Compound & Space group & System & Method & Calculated lowest direct band-gap energy E$_{dir}$ [eV] \\
\hline
Ca$_2$ZnSeO$_6$ & R3, #146 & fixed Ca$_2$ZnWO$_6$ cell & HSE06 & 2.877 \\